* AlScGaN3 in I4mm: DFT (PBEsol) computed electronic band gap 0.74 eV